Calculated properties

According to LAK on r2SCAN geometries, an In atom (with a share of the trapped electrons; neighbours O at 2.09, 2.14, 2.14 and 2.28 Å; nearest metal In at 3.08 Å; 1.81 Å from the defect) at an O vacancy with one H 3.8 Å away (charge -1; as H on metal; the missing O was bonded to 3 In; the metals nearest to the vacant site are In at 1.8 Å, In at 1.9 Å, In at 2.2 Å, In at 3.5 Å and In at 3.5 Å) in a-In2O3 (remark: such values missed their lab check, which had only other elements; a learned potential made the glass; it may ionize in a larger cell; metals trap two of the electrons, and in HSE06 such forms are almost never as stable as charge +1) has a quadrupole coupling C_Q of ¹¹⁵In of -212 MHz and a field-gradient asymmetry η of 0.81.

At the r2SCAN level, Cd incorporated on the Si sublattice in zirconium disilicide (Cmcm) (lowest-energy inequivalent site, rich limits bounded by the elemental phases or spontaneous vacancy formation, competing compounds not considered) (remark: not checked against measurements) shows a solution energy (Zr-rich, Cd from bulk Cd) of -0.08 eV and a solution energy (Si-rich, Cd from bulk Cd) of 0.72 eV.

At the r2SCAN-D4/SMD//B3LYP-D4 with no outer waters level, the aqueous conversion of [Ce(C4H4O6)(OH)(H2O)4]⁺ (dodecahedral, singlet, ligand bound by 1 alcohol OH and 2 carboxyl O, protonated at alcohol O and coordinated alcohol O) to [Ce(C4H4O6)(OH)(H2O)5]⁺ (dodecahedral, singlet, ligand bound by 1 alcohol O and 1 carboxyl O, protonated at alcohol O and carboxyl O) (balanced by liquid water; ligand, in any protonation state: L-tartrate) (remark: not checked against measurements) shows a standard Gibbs energy change at 25 °C of 9.0 kJ/mol.

At the TASK on r2SCAN geometries level, F-43m InAs containing 5.6×10²⁰ cm⁻³ of Mn_In defects (3.12% of In sites) (neutral dopants in a periodic supercell, lattice constants fixed at the undoped r2SCAN+rVV10 values, without SOC) (remark: the same calculation in HSE06 missed its lab check) shows a rise of the absorption edge of 0.280 eV, an optical effective mass of the holes of 0.488 m_e and a unscreened plasma energy of 1.25 eV.

According to HSE06, Nb on Ga's site in β-Ga2O3 (C2/m) (charge +1, spin 1/2, on the Ga site with 6 O at a mean 2.00 Å, about Cs symmetry, nucleus: O with 2 Ga at 1.88 Å and 1 Nb at 1.97 Å, 1.97 Å from the atom with the most spin) has a net p spin on the atom (in its PAW sphere) of -0.012 electrons.

At the r2SCAN ΔSCF on r2SCAN+rVV10 geometries level, a surface Ir atom (bonded to 9 Ir, and to C and Co of the adsorbate; 1.1 Å below the adsorbate-free surface's top heavy atom) beside reacted Co(CO)3(NO) (split into C2CoNO3 (on Ir) and CO (on Ir and O)) on Ir(111), with a quarter layer of O in fcc hollows (2×2) (coverage 0.98 per nm²) (remark: its lab check passed, but had no case like this; other products may be lower) shows a core-level Ir 4f7/2 binding energy (from the Fermi level, calibrated to one measured line) of 60.65 eV, a core-level Ir 4f7/2 binding-energy shift (relative to the substrate's own line) of -0.16 eV, an initial-state part of the Ir 4f7/2 shift (relative to the substrate's own line) of -0.33 eV and a final-state (screening) part of the Ir 4f7/2 shift (relative to the substrate's own line) of 0.17 eV.

At the PBEsol level, W at the coincidence interface of Cu(111) with N-terminated TiN(111) (one solute atom per 0.66 nm², matched at 4:3 surface cells, rotated by 30°, TiN strained by -2.4% and -2.4%) (remark: not checked against measurements; an idealized interface, with no sites tried inside the TiN; the two sides sheared, so it depends on the coverage) shows a segregation energy from a substitutional site in bulk Cu (negative if bound) (most stable site) of -2.00 eV.

According to PBEsol ΔSCF on HSE06 geometries, an O atom (bonded to 1 Ga at 1.74 Å and 1 Zn at 1.81 Å with an angle of 123°; 4.0 Å from the defect's centre; 0.8 Å into the amorphous InGa3Zn2O8 from the interface) at N on O's site with added H (charge +6; 1.6 Å into the amorphous InGa3Zn2O8 from the interface) in a stack of bilayer of a-Al2O3 on top of a-InGa3Zn2O8 (remark: atoms' shifts narrowly missed their lab check; one small model of the interface; includes a wider rearrangement of the stack; an unsure alignment) has a core-level O 1s binding-energy shift (relative to the mean line inside the amorphous InGa3Zn2O8 without the defect) of -0.08 eV, an initial-state part of the O 1s shift (relative to the mean line inside the amorphous InGa3Zn2O8 without the defect) of -0.25 eV and a final-state (screening) part of the O 1s shift (relative to the mean line inside the amorphous InGa3Zn2O8 without the defect) of 0.17 eV.

According to rev-vdW-DF2 with spin-orbit coupling, a parallel bilayer of Sb2Te3 in AbCaB AbCaB stacking (stacking notation starts at the bottom, capitals mark anions) (remark: not checked against measurements) has a valence band maximum relative to the vacuum above (at 0.09 of the way from Γ to M) of -4.905 eV, a share of the valence band maximum on layer 1 from the bottom of 50 %, a share of the valence band maximum on layer 2 from the bottom of 50 %, a conduction band minimum relative to the vacuum above (at Γ) of -4.697 eV, a share of the conduction band minimum on layer 1 from the bottom of 50 % and a share of the conduction band minimum on layer 2 from the bottom of 50 %.

According to r2SCAN+rVV10, the reaction HF(g) → F(surface) + 1/2 H2(g) on F/Cu(100) with 3.9 F atoms nm⁻² adsorbed on the originally clean surface (A = 1.01 nm² per surface cell) (remark: this method missed its lab check) has a mean reaction energy (from zero up to this coverage) of -0.49 eV.

According to PBEsol ΔSCF on r2SCAN+rVV10 geometries, a C atom (bonded to 3 H and N; one of 2 alike) of intact adsorbed SiMe3(NMe2) on bare anatase TiO2(101) (coverage 0.86 per nm²) (remark: its lab check passed, but had no case like this) has a core-level C 1s binding energy (from the vacuum level of the adsorbate-free surface, calibrated to one measured line) of 290.50 eV.

At the transition-state theory on rev-vdW-DF2//r2SCAN+rVV10 level, the reaction O-Si(SiCl3)Cl2* + glycol → O-Si(SiCl3)Cl(OCH2CH2OH)* + HCl (co-reactant's ligand exchange; following O-H* + Si2Cl6 → O-Si(SiCl3)Cl2* + HCl; the grafted Si is bonded to one O of the surface; SiCl3 = trichlorosilyl) on α-cristobalite SiO2(101) with a single-silanol density of 4.9 nm⁻² (lateral cell size 1.63 nm²) (remark: r2SCAN+rVV10 missed its lab check on barriers; a higher saddle may lie on the way) shows a log10 of the rate constant of crossing the barrier in s⁻¹ (from the adsorbed state, 300 °C) of 8.0 and a log10 of the rate constant of crossing the barrier in s⁻¹ (from the adsorbed state, 400 °C) of 8.6.

At the r2SCAN+rVV10 on rev-vdW-DF2 geometries level, an ordered monolayer of the aminosilane C10H17NSi (O-H* + R-SiMe2(NMe2) → O-SiMe2R* + HNMe2, R = phenyl) on OH-saturated 4H-SiC(0001), each outermost Si carrying one OH (remark: not checked against measurements; on the hexagonally stacked one of this polytype's two terraces; a small difference, which magnifies errors; at one density or more, the reference surface relaxed to a lower form) shows a reaction energy per added molecule (on going from 2.04 to 2.44 per nm², negative if favourable) of 2.5 eV.

At the HSE06 on r2SCAN+rVV10 geometries level, AlN:Zn,Hf (16.7 and 16.7 cat%, respectively), layered hexagonal structure with the layers fixed flat (epitaxially strained to the (0001) plane of the wurtzite phase at -3% biaxial strain, single Al32Zn8Hf8N48 SQS) (remark: not checked against measurements) shows an energy relative to the wurtzite film of 520.4 meV per formula unit.

At the r2SCAN+rVV10 level, one B atom on free-standing monolayer h-BN with a 21.8° tilt boundary of pentagons and heptagons, with B-B bonds (the relaxed defect's two sides differ, and one is called the upper) (remark: r2SCAN+rVV10 missed the one such barrier measured; bonds of the sheet break open; the top is no saddle, but the path's highest minimum; changing places with one of the sheet's atoms may be far easier) shows an energy relative to the free atom (at the transition state for passing through) of -2.14 eV and an energy relative to an adatom on the pristine sheet (at the transition state for passing through) of -1.51 eV.

At the G0W0@ωB97X-D3(BJ)//ωB97X-D3(BJ) level, gaseous Si(allyl)H3 (name: (allyl)silane) (remark: not checked against measurements) shows a binding energy of occupied level 11 (counted from the highest, with levels of like energy grouped) of 22.4 eV and a binding energy of occupied level 12 (counted from the highest, with levels of like energy grouped) of 25.1 eV.

According to optB88-vdW on rev-vdW-DF2 geometries, an ordered monolayer of the alkyne C10H18 (R-C≡CH → RCC* + ½ H2, R = octyl) on bare Ni(111) surface (Γ = 5.5 molecules nm⁻², 2/cell) (remark: not checked against measurements) has a reaction energy per molecule (from the uncoated surface and the gas, negative if favourable) of -2.54 eV.

At the r2SCAN with HSE06 band edges level, W incorporated on the Ba sublattice in rhombohedral BTO shows a zero phonon line (hole capture at charge +3) of 2.79 eV, a relaxation energy (hole capture at charge +3) of 0.70 eV, a mean phonon energy (hole capture at charge +3) of 72 meV, a lower bound on the Huang Rhys factor (hole capture at charge +3) of 9.7, a classical barrier to nonradiative capture (hole capture at charge +3) of 1.56 eV and an emission width at 300 K (hole capture at charge +3) of 0.56 eV.

At the r2SCAN ΔSCF on r2SCAN+rVV10 geometries level, a C atom (bonded to 3 H and O; one of 4 alike) of intact adsorbed Ti(OMe)4 on hydroxyl-covered (0001) face of alpha-Al2O3 bearing 15.3 bridged OH groups per square nanometre (θ = 0.73 nm⁻²) (remark: its lab check passed, but had no case like this) shows a core-level C 1s binding energy (from the vacuum level of the adsorbate-free surface, calibrated to one measured line) of 291.05 eV.

According to TASK on r2SCAN geometries, the P63mc phase of GaN incorporating 2.7×10²¹ Pb atoms per cm³ in place of 6.25% of its Ga atoms (neutral dopants arranged periodically, fixed undoped r2SCAN cell, without spin-orbit interaction) (remark: not checked against measurements; its carriers are neither clearly free nor bound) has a calculated mean energy of the majority-spin Pb s level in the gap (above the valence band edge) of 2.65 eV, a calculated bottom of the majority-spin Pb s level in the gap (above the valence band edge) of 2.45 eV, a calculated top of the majority-spin Pb s level in the gap (above the valence band edge) of 2.88 eV, a filling of the majority-spin Pb s level in the gap of 76 % and a share on Pb of the majority-spin Pb s level in the gap of 33 %.

At the rev-vdW-DF2 level, an ordered monolayer of the phosphonic acid C7H9O3P (R-PO(OH)2 → RPO3H* + ½ H2, R = benzyl) on bare Al(111) surface (Γ = 3.63 molecules nm⁻², 1/cell) (remark: this kind of calculation missed its lab check) shows a monolayer thickness (from the uncoated surface's top atom to the molecules', not counting H) of 7.5 Å.

At the RPBE level, a hydrogen adatom on gold (100) (remark: not checked against measurements) shows an adsorption energy from the free atom (negative if bound) of -2.069 eV.

According to RPBE on r2SCAN geometries, Pd incorporated on the Zr sublattice in zirconium diboride (P6/mmm) (remark: not checked against measurements; may not be converged with the cell's size) has a solution energy (against bulk Pd and bulk Zr) of 4.80 eV.

At the ωB97X-D3(BJ) level, the gas-phase protolysis MgCp2 + HCl → MgCpCl + CpH shows a reaction entropy at 298 K and 1 bar of 33.6 J/(mol K) and a zero-point contribution to the reaction enthalpy of 9.8 kJ/mol.

At the RPBE + defect scattering theory level, F at a vacancy of Ni near Ni on Al's site in nickel monoaluminide (Pm-3m) (remark: not checked against measurements; another form has nearly the same energy) shows a residual resistivity in the dilute limit of 13.9 μΩ cm per at.%.

According to HSE06 on r2SCAN geometries, a Ga atom (neighbours O at 1.84, 2.01, 2.04 and 2.07 Å; H at 1.68 Å; nearest metal Zn at 2.80 Å; 1.68 Å from the defect) at an O vacancy holding two H (charge +2; as one H on metal and a hydroxyl; the missing O was bonded to 2 In and 1 Ga; nearest metals Ga at 1.8 Å, In at 2.3 Å, In at 2.4 Å, Zn at 3.4 Å and Zn at 3.7 Å) in amorphous In-Ga-Zn-O (In:Ga:Zn = 5:1:6) (remark: such values missed their lab check; a learned potential made the glass) has a quadrupole coupling C_Q of ⁷¹Ga of -26.7 MHz and a field-gradient asymmetry η of 0.64.

According to LAK with a full core hole on r2SCAN geometries, an O atom (neighbours Zn at 2.08 Å (which has 4 O), In at 2.08 Å (5 O), In at 2.12 Å (4 O), Ga at 2.12 Å (5 O)) in amorphous InGaZnO4 of low density (4.75 g/cm³) (defect-free, quenched sample 6, 1 eV broadening, energy scale calibrated to ZnO's measured peak) (remark: not checked against measurements; a learned potential made the glass) has a peak cross-section of the O K-edge absorption (1st of 4 peaks) of 0.84 Mb, a peak cross-section of the O K-edge absorption (2nd of 4 peaks) of 0.75 Mb, a peak cross-section of the O K-edge absorption (3rd of 4 peaks) of 0.46 Mb and a peak cross-section of the O K-edge absorption (4th of 4 peaks) of 0.35 Mb.

According to r2SCAN with a full core hole, an O atom (neighbours Ga at 2.02 Å (which has 5 O), In at 2.09 Å (5 O), In at 2.12 Å (4 O), In at 2.35 Å (6 O)) in amorphous In-Ga-Zn-O (In:Ga:Zn = 3:2:1) (defect-free quenched configuration #5, spectral broadening 1 eV, measured ZnO peak used as the energy calibration standard) (remark: not checked against measurements; a learned potential made the glass) has a peak cross-section of the O K-edge absorption (1st of 4 peaks) of 0.79 Mb, a peak cross-section of the O K-edge absorption (2nd of 4 peaks) of 1.02 Mb, a peak cross-section of the O K-edge absorption (3rd of 4 peaks) of 0.81 Mb and a peak cross-section of the O K-edge absorption (4th of 4 peaks) of 0.74 Mb.

According to LC-ωPBE-D3(BJ)/SMD//B3LYP-D4, Si-O bond breaking by F⁻(aq) in SiO2 modeled as a Si(OSiH3)F2-OSiH3 cluster (microsolvated by 6 extra waters, 1 mol/L etchant, associative route) (remark: this method missed its lab check; the change with temperature is unreliable) has a log10 of the Eyring rate per bond in s⁻¹ (80 °C, 1 mol/L of etchant) of 6.1.

According to rev-vdW-DF2, gaseous C6H20N4Si (SMILES CN(C)N[Si](C)(C)NN(C)C) (from the crystal with space group P-1, 2 formula units per primitive cell) has a lowest harmonic wavenumber of 14 cm-1.

According to r2SCAN, a Zn atom (bonded to 5 O; 2.60 Å from the defect) at an O vacancy holding two H (charge +2; as one H on metal and a hydroxyl; the missing O was bonded to 1 In and 2 Ga; nearest metals Ga at 1.9 Å, In at 2.1 Å, Ga at 2.5 Å, In at 3.1 Å and Ga at 3.5 Å) in amorphous In-Ga-Zn oxide (In:Ga:Zn = 2:3:1) (remark: not checked against measurements; a learned potential made the glass; without the cell's charged background, about 0.2 eV higher per unit of positive charge; with the core hole its sign may differ) has an initial-state Zn 1s binding-energy shift (relative to its element's mean in the defect-free film) of -0.12 eV and an initial-state Zn 1s binding-energy shift (relative to the same atom without the defect) of 0.10 eV.

According to rev-vdW-DF2, adsorbed AlCl on RhAl(110) (mixed Al/Rh termination, O precoverage 8.9 nm⁻²) (lateral cell area: 1.01 nm²) (remark: this method missed its lab check on clean surfaces; the surface itself rearranges; the layer rearranges into a higher form than its reference, and a lower one may exist; may include a further rebuilding of the surface) has an adsorption energy (negative if bound) of -4.51 eV and a change in adsorption energy from the clean surface (positive if weaker) of -1.48 eV.